{"compound": "NbSi₃C₃Sn", "space_group": "#6", "method": "r²SCAN", "average of the 4 shortest interatomic distances from the Nb site [angstrom]": 2.541}